{"compound": "amorphous phase of InGaZnO4 (270 K/ps quench)", "system": "O atom (bonded to 3 In and 1 Zn; 3.63 Å from the defect) at an O vacancy holding two H (charge +2; as one H on metal and a hydroxyl; the missing O was bonded to 1 In, 1 Ga and 2 Zn; nearest metals Ga at 1.8 Å, Zn at 2.1 Å, In at 2.3 Å, Zn at 2.5 Å and Zn at 3.3 Å)", "method": "DFT (r2SCAN)", "remark": "such values missed their lab check; a learned potential made the glass", "C_Q (e²qQ/h) of ¹⁷O [MHz]": 1.99, "electric-field-gradient (EFG) asymmetry η": 0.46}